DFT results

r²SCAN+rVV10 run on hydrogenated amorphous silicon carbonitride (SiCN:H) with 39% H (modelled as Si36N22C28H54), reaction Si-H + HBr → Si-Br + H2 of one molecule with one Si-H bond, at one 1.49 Å bond picked as typical, with the attacked Si bonded to 2 H and 2 C, and the leaving H to 1 Si (remark: this method missed its lab check on reaction energies; the glass is a bond-switching model) finished: free energy change of the reaction at 25 °C with the by-product evolved as gas and every gaseous species at 1 bar = -0.78 eV, free energy change of the reaction at 400 °C with the by-product evolved as gas and every gaseous species at 1 bar = -0.69 eV, free energy change of the reaction at 900 °C with the by-product evolved as gas and every gaseous species at 1 bar = -0.58 eV
r²SCAN+rVV10 run on non-crystalline SiCN hydrogenated to 21 at.% H (cell formula Si46N32C26H28), reaction Si-H + NH3 → Si-NH2 + H2 of one molecule with one Si-H bond, at one 1.49 Å bond picked as typical, with the attacked Si bonded to 1 H, 1 N and 2 C, and the leaving H to 1 Si (remark: this method missed its lab check on reaction energies; the glass is a bond-switching model; other bonds change too; this glass's gap and easiest reactions may be those of defects) finished: free energy change of the reaction at 25 °C with the by-product evolved as gas and every gaseous species at 1 bar = -0.14 eV, free energy change of the reaction at 400 °C with the by-product evolved as gas and every gaseous species at 1 bar = -0.03 eV, free energy change of the reaction at 900 °C with the by-product evolved as gas and every gaseous species at 1 bar = 0.06 eV
r²SCAN+rVV10 run on methylated silica glass (SiCOH) with three Si atoms for every two methyl groups (simulation cell Si27C18O45H54), reaction Si-CH3 + HF → Si-F + CH4 of one molecule with one Si-CH3 bond, at one 1.84 Å bond picked as typical, with the attacked Si bonded to 3 O and 1 C, and the leaving C to 3 H and 1 Si at angles of 110°, 111° and 111° to the bond (remark: this method missed its lab check on reaction energies; the glass is a bond-switching model) finished: free energy change of the reaction at 25 °C with the by-product evolved as gas and every gaseous species at 1 bar = -1.45 eV, free energy change of the reaction at 400 °C with the by-product evolved as gas and every gaseous species at 1 bar = -1.41 eV, free energy change of the reaction at 900 °C with the by-product evolved as gas and every gaseous species at 1 bar = -1.32 eV
r²SCAN+rVV10 run on hydrogenated amorphous SiC with 42 atomic percent hydrogen (simulated as Si40C44H60), reaction Si-CH3 + H2O → Si-OH + CH4 of one molecule with one Si-CH3 bond, at one 1.89 Å bond picked as typical, with the attacked Si bonded to 4 C, and the leaving C to 3 H and 1 Si at angles of 104°, 109° and 122° to the bond (remark: this method missed its lab check on reaction energies; the glass is a bond-switching model) finished: free energy change of the reaction at 25 °C with the by-product evolved as gas and every gaseous species at 1 bar = -1.29 eV, free energy change of the reaction at 400 °C with the by-product evolved as gas and every gaseous species at 1 bar = -1.25 eV, free energy change of the reaction at 900 °C with the by-product evolved as gas and every gaseous species at 1 bar = -1.19 eV
r²SCAN+rVV10 run on Si2N2O glass, reaction Si-N + HF → Si-F + H-N of one molecule with one Si-N bond, at one 1.76 Å bond picked for a low product, with the attacked Si bonded to 2 O and 2 N, and the leaving N to 3 Si at angles of 116° and 130° to the bond (remark: this method missed its lab check on reaction energies; a learned potential made the glass; the molecule splits at another bond first; the attacked bond doesn't fully break) finished: ΔrG at 25 °C and gas partial pressures of 1 bar each = -0.97 eV, ΔrG at 400 °C and gas partial pressures of 1 bar each = -0.37 eV, ΔrG at 900 °C and gas partial pressures of 1 bar each = 0.41 eV
r²SCAN+rVV10 run on normal-density amorphous SiO2 generated by bond switching, reaction Si-O + NH3 → Si-NH2 + H-O of one molecule with one Si-O bond, at one 1.63 Å bond picked for a low transition state, with the attacked Si bonded to 4 O, and the leaving O to 2 Si at an angle of 133° to the bond (remark: this method missed its lab check on reaction energies; the glass is a bond-switching model) finished: ΔrG at 25 °C and gas partial pressures of 1 bar each = 0.48 eV, ΔrG at 400 °C and gas partial pressures of 1 bar each = 1.06 eV, ΔrG at 900 °C and gas partial pressures of 1 bar each = 1.78 eV